Computed values

With r²SCAN + one-dimensional multiphonon theory with HSE06 coupling, we obtain for a B interstitial in diamond (carbon) (net spin 0 μB at charge -1 and 1 μB at charge -2, in a metastable form at charge -1) (remark: the same atoms are lower as another defect; one charge would lose its carrier to a band; such values missed their lab check badly, and real capture can be far faster) a direct MPE electron capture cross section at 300 K (initial charge -1) of 6.7e-20 cm².

With r²SCAN + one-dimensional multiphonon theory with HSE06 coupling, we obtain for W incorporated on the In sublattice paired with a vacancy on the Ga sublattice in InGaZnO₄ (indium gallium zinc oxide) (P2/m, monoclinic) (with its cations ordered, on the In site with 6 O neighbours at a mean 2.19 Å, net spin 1 μB at charge +1 and 0 μB at charge 0, in a metastable form at charge +1) (remark: the same atoms are lower as another defect; near or past the s-wave limit, so it only shows fast capture; such values missed their lab check badly, and real capture can be far faster) a direct multiphonon-emission cross section for valence-band hole capture at 300 K, q = 0 of 7.4e-15 cm².